Simulation summary

Q: What does r2SCAN with semicore states give for an O atom (bonded to 1 In and 2 Ga at 1.83 to 2.15 Å) in a-In-Ga-O (cation ratio In:Ga = 3:1) (quenched sample no. 8, free of defects) (remark: such values missed their lab check; a learned potential made the glass)?
A: The quadrupole coupling C_Q of ¹⁷O is 4.90 MHz.

Q: What does DD-RSH-CAM give for vanadium (V, which isn't a vacancy) on Y's site in rhombohedral YOF (R-3m) (remark: this method missed its lab check on levels)?
A: The zero phonon line (electron capture at charge +1) is 4.79 eV, the relaxation energy (electron capture at charge +1) is 1.81 eV, the mean phonon energy (electron capture at charge +1) is 84 meV, the lower bound on the Huang Rhys factor (electron capture at charge +1) is 21.6, the classical barrier to nonradiative capture (electron capture at charge +1) is 1.22 eV and the emission peak if radiative (electron capture at charge +1) is 2.98 eV.

Task: estimate the RPBE//r2SCAN+rVV10 result for the reaction I* + H* → HI(g) (recombinative desorption) at the two atoms of one dimer (Ge-I and Ge-H) on otherwise bare Ge(001)-(2×1) (A = 2.56 nm² per surface cell) (remark: r2SCAN+rVV10 missed its lab check on barriers; a lower path may exist; no saddle was found).
Answer: activation barrier 1.51 eV

Q: What does binary-encounter-Bethe (BEB) theory on G0W0 levels//ωB97X-D3(BJ) give for gaseous SbF (name: antimony monofluoride) (remark: not checked against measurements)?
A: The total electron-impact ionization cross section at 10 eV is 0.271 Å², the total electron-impact ionization cross section at 12 eV is 0.762 Å², the total electron-impact ionization cross section at 15 eV is 1.46 Å², the total electron-impact ionization cross section at 20 eV is 2.72 Å², the total electron-impact ionization cross section at 30 eV is 4.33 Å² and the total electron-impact ionization cross section at 50 eV is 5.45 Å².

Q: What does r2SCAN give for an O atom (bonded to 3 Ga; to 2 Ga without the defect; 3.09 Å from the defect) at interstitial H (charge -1; as a hydroxyl; nearest metals Ga at 2.4 Å, Ga at 2.5 Å, Ga at 2.8 Å, Ga at 3.0 Å and Ga at 3.0 Å) in glassy Ga$_{2}$O$_{3}$ (remark: such values missed their lab check; a learned potential made the glass; metals trap two of the electrons; includes a lasting rearrangement of the glass)?
A: The quadrupole coupling C_Q of ¹⁷O is 6.37 MHz and the field-gradient asymmetry η is 0.11.

Q: What does RPBE + harmonic transition-state theory on rescaled r2SCAN geometries and vibrations give for Br migration by the interstitial mechanism in Mo3Si (Pm-3n) (remark: not checked against measurements; the small cell strains the interstitial, raising its energy; the small cell strains the saddle, raising its energy; most of the impurity would be trapped at vacancies, so a measured diffusivity would be lower)?
A: The log10 of the diffusivity in m²/s (100 °C) is -8.3, the log10 of the diffusivity in m²/s (400 °C) is -7.7, the log10 of the diffusivity in m²/s (800 °C) is -7.5, the activation energy of diffusion (Arrhenius slope at 400 °C) is 0.10 eV and the log10 of the diffusion prefactor D0 in m²/s (400 °C) is -7.0.

Q: What does r2SCAN give for a Zn atom (bonded to 5 O; 3.40 Å from the defect) at an O vacancy (charge 0; the missing O was bonded to 1 In and 2 Zn; nearest metals Zn at 1.2 Å, In at 1.8 Å, Zn at 2.5 Å, Zn at 3.3 Å and Zn at 3.3 Å) in amorphous indium gallium zinc oxide with an atomic ratio of In:Ga:Zn = 2:1:3 (remark: such values missed their lab check; a learned potential made the glass)?
A: The quadrupole coupling C_Q of ⁶⁷Zn is -6.3 MHz and the field-gradient asymmetry η is 0.51.

Task: estimate the HSE06 ΔSCF result for a Si atom (bonded to 2 O at 1.63 to 1.64 Å and 2 Si at 2.37 to 2.44 Å; 4.6 Å from the defect's centre; 0.2 Å into the Si from the Si/SiO2 interface at the channel's upper face) at interstitial H (charge +1; 0.9 Å into the Si from the Si/SiO2 interface at the channel's upper face) in a stack of HfO$_{2}$/SiO$_{2}$ gate stack on Si(001) (remark: atoms' shifts narrowly missed their lab check; one small model of the interface; the frozen core made Si's shifts 12% too large in test molecules).
Answer: core-level Si 2p binding-energy shift (relative to the same atom without the defect) 0.28 eV

Task: estimate the HSE06 on r2SCAN geometries result for a Ga atom (bonded to 4 O; 3.40 Å from the defect) at interstitial H (charge -1; as H on metal; nearest metals Ga at 1.6 Å, Zn at 1.8 Å, Zn at 3.0 Å, Ga at 3.4 Å and Ga at 3.4 Å) in a-Ga-Zn-O (cation ratio Ga:Zn = 2:1) (remark: such values missed their lab check; a learned potential made the glass; usually not the lowest form at this charge; the sign means little, as η is near 1).
Answer: quadrupole coupling C_Q of ⁷¹Ga 20.3 MHz

Q: What does r2SCAN give for Cl at the Ru(0001)/O-terminated α-quartz SiO$_{2}$(0001) coincidence interface (solute on the most open Ru site, one per 0.82 nm², 13:4 cell match, 13.9° rotation, SiO$_{2}$ strain -0.9% and -0.9%) (remark: not checked against measurements; an idealized interface, with no sites tried inside the SiO2; a lower, rearranged form isn't counted; may depend strongly on the coverage)?
A: The segregation energy from a substitutional site in bulk Ru (negative if bound) is -3.66 eV.

Q: What does HSE06-D3(BJ)//r2SCAN+rVV10 give for the etch step *Al + *OH + HF(g) → *Al-F + H2O(g) (HF turning OH into H2O) on α-Al$_{2}$O$_{3}$(1$\bar{1}$02) covered by 4.1 terminal OH and 4.1 bridging OH groups per nm² (simulation cell of 1.22 nm²) (remark: not checked against measurements; a better way to the gas may need less)?
A: The desorption energy of the gaseous product is 1.73 eV.

Q: What does rev-vdW-DF2 with HSE06 band edges give for Er on Al's site in Al8SbAs7 (F-43m) (an ordered alloy, on the 16e site with 4 As neighbours at a mean 2.48 Å, with the pure elements as reservoirs) (remark: the guest's 4f shell is frozen; not checked against measurements)?
A: The formation energy with Fermi level in mid gap is -0.15 eV and the most stable charge with Fermi level in mid gap is 0.00 e.